ωB97M-V//r2SCAN+rVV10 predicts that Cl2 adsorbed on amorphous SiO2 with 4.1 OH per nm² (coverage 0.69 per nm², intact) (remark: the same calculation in r2SCAN+rVV10 missed its lab check; one small patch, and a learned potential made the glass; the surface is metastable, as it has a lower form) has an adsorption energy, defined as E(adsorbate/surface) − E(surface) − E(free adsorbate) of -0.42 eV.
ωB97M-V//ωB97X-D3(BJ) predicts that gaseous Rh(CH3C(O)CHC(CH2)O)(cod) (cod: 1,5-cyclooctadiene) has a ground-state multiplicity of 2.
HISS gives interstitial O in amorphous InGaZnO4 of low density (4.75 g/cm³) (at a site where it rests at charge 0 as a peroxide ion, with O bonded to Zn at 1.92 Å, In at 2.20 Å, and O bonded to In at 2.14 Å, In at 2.31 Å) (remark: a learned potential made the glass; not checked against measurements, and a related check on crystals missed; a single hole may be bound too weakly; one site in one model; includes a lasting rearrangement of the glass) a defect correlation energy U_eff of -0.99 eV.
LAK predicts that SrPt2As2 (#14) (r2SCAN-relaxed structure, b < c < a) has a vF (Fermi-surface average) of 4.03 ×10⁵ m/s.
RPBE predicts that O segregant at the Ta-terminated Ir(111)/WC-type TaN(0001) coincidence interface (one solute atom per 1.02 nm², with TaN strained 2.7% and 2.7% to fit a 16:13 surface-cell match at 13.9° rotation) (remark: not checked against measurements; an idealized interface, with no sites tried inside the TaN) has a ΔE_seg for the most stable segregation site, bulk Ir substitutional reference (negative = attractive) of -4.25 eV.
HSE06 predicts that m-HfO2 (P21/c) with Si on 6.25% of cation sites, arranged so the dopants fill neighbouring cation planes in turn, the planes normal to the polar phase's b axis (no external stress, supercell composition Hf30Si2O64) (remark: not checked against measurements) has a shortest cell edge in the pseudocubic setting of 5.100 Å, a second-longest pseudocubic lattice parameter of 5.120 Å and a largest of the three pseudocubic cell lengths of 5.332 Å.
LAK on r2SCAN geometries predicts that a Zn atom (neighbours O at 1.87, 1.91, 1.94 and 2.07 Å; H at 1.76 Å; nearest metal Zn at 2.79 Å; 1.76 Å from the defect) at interstitial H (charge 0; as H on metal; nearest metals Zn at 1.6 Å, Zn at 1.8 Å, Zn at 2.4 Å, Zn at 3.2 Å and Zn at 3.3 Å) in amorphous In-Ga-Zn-O (In:Ga:Zn = 5:1:6) (remark: a learned potential made the glass; the structure isn't a minimum in HSE06; this form is never the stable one in HSE06) has a s-orbital spin population in the atom's PAW sphere of -0.013 electrons, an atomic p spin population (PAW sphere) of -0.016 electrons and a d spin density integrated over the atom's PAW sphere of 0.149 electrons.
B2GP-PLYP-D3(BJ)//ωB97X-D3(BJ) predicts that the reaction BH(OH2)(g) + e⁻ → B(OH2)⁺(g) + H(g) + 2e⁻ (remark: not checked against measurements; a structure keeps a stray imaginary mode; the neutral has a lower form) has a 0 K thermochemical limit for the reaction of 9.79 eV.
rev-vdW-DF2 predicts that the loss of one H atom from adsorbed CH3NH2 to the Ru(10-15) surface, leaving CH3NH* and H* (remark: this method missed its lab check) has an Ea from the adsorbed reactant of 0.85 eV and a transition-state energy referenced to the vapor-phase reactant of -0.71 eV.
ωB97M-V//ωB97X-D3(BJ) predicts that the gas-phase dissociation TaF5(OMe2)⁻ → TaF4(OMe2)⁻ (as loosely held pieces) + F (remark: not checked against measurements) has a ΔE of dissociation at 0 K of 5.44 eV.
rev-vdW-DF2 predicts that COH* on Al/Ir-terminated IrAl(110) has a net Bader charge of the adsorbate of -0.29 e, a ΔΦ upon adsorption (1 adsorbate per 1.02 nm²) of -0.45 eV and an upper end of the adsorbate's harmonic vibrational spectrum of 3511 cm-1.
r²SCAN predicts that an In atom (bonded to 5 O; to 6 O without the defect; 3.23 Å from the defect) at an O vacancy holding two H (charge 0; as two H on metals; the missing O was bonded to 3 In and 1 Ga; nearest metals Ga at 1.9 Å, In at 2.3 Å, In at 2.3 Å, In at 2.4 Å and In at 3.5 Å) in amorphous In-Ga-Zn-O (In:Ga:Zn = 5:1:3) (remark: such values missed their lab check, which had only other elements; a learned potential made the glass) has a quadrupole coupling constant C_Q of ¹¹⁵In of -167 MHz and an electric-field-gradient (EFG) asymmetry η of 0.89.
HSE06 on r2SCAN geometries gives an In atom (bonded to 5 O at 2.05 to 2.26 Å) in amorphous In-Ga-Zn oxide (In:Ga:Zn = 1:2:1) (defect-free, quenched sample 2) (remark: such values missed their lab check, which had only other elements; a learned potential made the glass) a quadrupole coupling constant C_Q of ¹¹⁵In of -282 MHz.
transition-state theory on RPBE with r2SCAN+rVV10's prefactor predicts that a single Rh adatom at a close-packed step on the Ir(100) surface (remark: the same calculation in r2SCAN+rVV10 missed its lab check on barriers) has a k_edge per path for hopping along the step foot (T = 25 °C) of 0.093 s⁻¹, a k_edge per path for hopping along the step foot (T = 100 °C) of 54 s⁻¹, a k_edge per path for hopping along the step foot (T = 250 °C) of 78000 s⁻¹ and a k_edge per path for hopping along the step foot (T = 400 °C) of 4.4e+06 s⁻¹.
r²SCAN predicts that the 14 non-hydroxyl O atoms (those within 4 Å of the defect) at interstitial H (charge +1; as a hydroxyl; nearest metals Ga at 2.3 Å, Ga at 2.4 Å, Ga at 2.5 Å, In at 3.1 Å and In at 3.2 Å) in amorphous In-Ga oxide (In:Ga = 1:5) (remark: not checked against measurements; a learned potential made the glass; without the cell's charged background, about 0.2 eV higher per unit of positive charge) has an average initial-state O 1s BE shift vs. the same atoms in the defect-free cell of 0.16 eV.
r²SCAN gives Be substituting for C in 4H-silicon carbide (#186) (4H polytype, quasicubic carbon site, -2 charge state) an on-site IFC of Be (softest axis) of 24.0 eV/Å², a Be self-force constant in the principal direction of intermediate stiffness of 24.7 eV/Å² and a maximum principal value of the onsite force-constant tensor Φii of the beryllium atom of 24.7 eV/Å².